DFT results

isolated neutral V–Se atom pair, lowest electronic state found, spin-unrestricted by scalar-relativistic r2SCAN -> number of unpaired electrons (n_α − n_β) at r = 2 Å 3
isolated neutral I–Bi atom pair, lowest electronic state found, spin-unrestricted by scalar-relativistic r2SCAN -> number of unpaired electrons (n_α − n_β) at r = 1.6 Å 2, number of unpaired electrons (n_α − n_β) at r = 1.8 Å 2, number of unpaired electrons (n_α − n_β) at r = 2 Å 2, number of unpaired electrons (n_α − n_β) at r = 2.2 Å 2, number of unpaired electrons (n_α − n_β) at r = 2.4 Å 2, number of unpaired electrons (n_α − n_β) at r = 2.6 Å 2
isolated neutral Sc–Tl atom pair, lowest electronic state found, spin-unrestricted by scalar-relativistic r2SCAN -> number of unpaired electrons (n_α − n_β) at r = 0.3 Å 2, number of unpaired electrons (n_α − n_β) at r = 0.35 Å 2, number of unpaired electrons (n_α − n_β) at r = 0.4 Å 2, number of unpaired electrons (n_α − n_β) at r = 0.45 Å 2, number of unpaired electrons (n_α − n_β) at r = 0.5 Å 2, number of unpaired electrons (n_α − n_β) at r = 0.6 Å 2
isolated neutral Ar–Ti atom pair, lowest electronic state found, spin-unrestricted by scalar-relativistic ωB97M-V (remark: unlike r2SCAN's) -> number of unpaired electrons (n_α − n_β) at r = 1.1 Å 2, number of unpaired electrons (n_α − n_β) at r = 1.8 Å 2, number of unpaired electrons (n_α − n_β) at r = 2 Å 2, number of unpaired electrons (n_α − n_β) at r = 2.2 Å 2, number of unpaired electrons (n_α − n_β) at r = 2.4 Å 2, number of unpaired electrons (n_α − n_β) at r = 2.6 Å 2
isolated neutral N–Mg atom pair, lowest electronic state found, spin-unrestricted by scalar-relativistic CCSD(T) (remark: unlike r2SCAN's) -> number of unpaired electrons (n_α − n_β) at r = 1.8 Å 3
an isolated pair of neutral Ti and Te atoms, lowest electronic state found, spin-unrestricted by scalar-relativistic r2SCAN -> number of unpaired electrons (n_α − n_β) at r = 2.2 Å 2
isolated neutral He–In atom pair, lowest electronic state found, spin-unrestricted by scalar-relativistic r2SCAN -> number of unpaired electrons (n_α − n_β) at r = 0.3 Å 3, number of unpaired electrons (n_α − n_β) at r = 0.35 Å 3, number of unpaired electrons (n_α − n_β) at r = 0.4 Å 3, number of unpaired electrons (n_α − n_β) at r = 0.45 Å 3, number of unpaired electrons (n_α − n_β) at r = 0.5 Å 3, number of unpaired electrons (n_α − n_β) at r = 0.6 Å 3
isolated neutral He–Ru atom pair, lowest electronic state found, spin-unrestricted by scalar-relativistic r2SCAN (remark: spin-contaminated, so the true ground state's may differ) -> number of unpaired electrons (n_α − n_β) at r = 0.2 Å 0.00
isolated neutral K–Re atom pair, lowest electronic state found, spin-unrestricted by scalar-relativistic CCSD(T) (remark: unlike r2SCAN's) -> number of unpaired electrons (n_α − n_β) at r = 0.9 Å 0.00, number of unpaired electrons (n_α − n_β) at r = 1.5 Å 2, number of unpaired electrons (n_α − n_β) at r = 1.6 Å 2, number of unpaired electrons (n_α − n_β) at r = 1.8 Å 2
isolated neutral Zn–W atom pair, lowest electronic state found, spin-unrestricted by scalar-relativistic ωB97M-V (remark: unlike r2SCAN's) -> number of unpaired electrons (n_α − n_β) at r = 1.3 Å 2
an isolated pair of neutral Ca and Ge atoms, lowest electronic state found, spin-unrestricted by scalar-relativistic r2SCAN -> number of unpaired electrons (n_α − n_β) at r = 1.2 Å 0.00, number of unpaired electrons (n_α − n_β) at r = 1.3 Å 0.00, number of unpaired electrons (n_α − n_β) at r = 1.4 Å 0.00, number of unpaired electrons (n_α − n_β) at r = 1.5 Å 0.00, number of unpaired electrons (n_α − n_β) at r = 1.6 Å 0.00, number of unpaired electrons (n_α − n_β) at r = 1.8 Å 0.00
isolated neutral H–Ir atom pair, lowest electronic state found, spin-unrestricted by scalar-relativistic r2SCAN -> number of unpaired electrons (n_α − n_β) at r = 0.07 Å 2, number of unpaired electrons (n_α − n_β) at r = 0.1 Å 2, number of unpaired electrons (n_α − n_β) at r = 0.125 Å 2, number of unpaired electrons (n_α − n_β) at r = 0.15 Å 2, number of unpaired electrons (n_α − n_β) at r = 0.2 Å 2, number of unpaired electrons (n_α − n_β) at r = 0.25 Å 2
isolated neutral Rb–Zr atom pair, lowest electronic state found, spin-unrestricted by scalar-relativistic r2SCAN -> number of unpaired electrons (n_α − n_β) at r = 1.3 Å 3, number of unpaired electrons (n_α − n_β) at r = 1.4 Å 3, number of unpaired electrons (n_α − n_β) at r = 1.6 Å 3, number of unpaired electrons (n_α − n_β) at r = 1.8 Å 3, number of unpaired electrons (n_α − n_β) at r = 2 Å 3, number of unpaired electrons (n_α − n_β) at r = 2.2 Å 3
an isolated pair of neutral B and Kr atoms, lowest electronic state found, spin-unrestricted by scalar-relativistic r2SCAN -> number of unpaired electrons (n_α − n_β) at r = 0.125 Å 3, number of unpaired electrons (n_α − n_β) at r = 0.15 Å 3, number of unpaired electrons (n_α − n_β) at r = 0.2 Å 3, number of unpaired electrons (n_α − n_β) at r = 0.25 Å 3, number of unpaired electrons (n_α − n_β) at r = 0.3 Å 3, number of unpaired electrons (n_α − n_β) at r = 0.35 Å 3
isolated neutral Mo–La atom pair, lowest electronic state found, spin-unrestricted by scalar-relativistic Hartree-Fock (remark: unlike r2SCAN's) -> number of unpaired electrons (n_α − n_β) at r = 0.35 Å 3, number of unpaired electrons (n_α − n_β) at r = 0.7 Å 5, number of unpaired electrons (n_α − n_β) at r = 1.8 Å 3
isolated neutral H–Mn atom pair, lowest electronic state found, spin-unrestricted by scalar-relativistic r2SCAN -> number of unpaired electrons (n_α − n_β) at r = 0.05 Å 4, number of unpaired electrons (n_α − n_β) at r = 0.07 Å 4, number of unpaired electrons (n_α − n_β) at r = 0.1 Å 4, number of unpaired electrons (n_α − n_β) at r = 0.125 Å 4, number of unpaired electrons (n_α − n_β) at r = 0.15 Å 4, number of unpaired electrons (n_α − n_β) at r = 0.2 Å 4
isolated neutral Ta–Bi atom pair, lowest electronic state found, spin-unrestricted by scalar-relativistic r2SCAN -> number of unpaired electrons (n_α − n_β) at r = 2 Å 2, number of unpaired electrons (n_α − n_β) at r = 2.2 Å 2, number of unpaired electrons (n_α − n_β) at r = 2.4 Å 2
isolated neutral Mg–Y atom pair, lowest electronic state found, spin-unrestricted by scalar-relativistic r2SCAN -> number of unpaired electrons (n_α − n_β) at r = 1.1 Å 3, number of unpaired electrons (n_α − n_β) at r = 1.2 Å 3, number of unpaired electrons (n_α − n_β) at r = 1.3 Å 3, number of unpaired electrons (n_α − n_β) at r = 1.4 Å 3, number of unpaired electrons (n_α − n_β) at r = 1.5 Å 3, number of unpaired electrons (n_α − n_β) at r = 1.6 Å 3
isolated neutral Rb–Rb diatomic system, lowest electronic state found, spin-unrestricted by scalar-relativistic MP2 (remark: unlike r2SCAN's) -> number of unpaired electrons (n_α − n_β) at r = 0.3 Å 0.00, number of unpaired electrons (n_α − n_β) at r = 1 Å 0.00, number of unpaired electrons (n_α − n_β) at r = 1.2 Å 2, number of unpaired electrons (n_α − n_β) at r = 1.3 Å 0.00
isolated neutral Li–Hf atom pair, lowest electronic state found, spin-unrestricted by scalar-relativistic r2SCAN -> number of unpaired electrons (n_α − n_β) at r = 0.4 Å 3, number of unpaired electrons (n_α − n_β) at r = 0.45 Å 3, number of unpaired electrons (n_α − n_β) at r = 0.5 Å 1, number of unpaired electrons (n_α − n_β) at r = 0.6 Å 1, number of unpaired electrons (n_α − n_β) at r = 0.7 Å 1, number of unpaired electrons (n_α − n_β) at r = 0.8 Å 1
isolated neutral Ne–Sn atom pair, lowest electronic state found, spin-unrestricted by scalar-relativistic r2SCAN -> number of unpaired electrons (n_α − n_β) at r = 1.8 Å 2, number of unpaired electrons (n_α − n_β) at r = 2 Å 2, number of unpaired electrons (n_α − n_β) at r = 2.2 Å 2, number of unpaired electrons (n_α − n_β) at r = 2.4 Å 2, number of unpaired electrons (n_α − n_β) at r = 2.6 Å 2, number of unpaired electrons (n_α − n_β) at r = 2.8 Å 2
isolated neutral C–Ba atom pair, lowest electronic state found, spin-unrestricted by scalar-relativistic r2SCAN -> number of unpaired electrons (n_α − n_β) at r = 0.45 Å 0.00, number of unpaired electrons (n_α − n_β) at r = 0.5 Å 0.00, number of unpaired electrons (n_α − n_β) at r = 0.6 Å 2, number of unpaired electrons (n_α − n_β) at r = 0.7 Å 0.00, number of unpaired electrons (n_α − n_β) at r = 0.8 Å 0.00, number of unpaired electrons (n_α − n_β) at r = 0.9 Å 0.00
isolated neutral In–Ta atom pair, lowest electronic state found, spin-unrestricted by scalar-relativistic ωB97M-V (remark: unlike r2SCAN's) -> number of unpaired electrons (n_α − n_β) at r = 2.2 Å 4, number of unpaired electrons (n_α − n_β) at r = 2.4 Å 4
isolated neutral Ne–Mg atom pair, lowest electronic state found, spin-unrestricted by scalar-relativistic MP2 (remark: unlike r2SCAN's) -> number of unpaired electrons (n_α − n_β) at r = 0.1 Å 4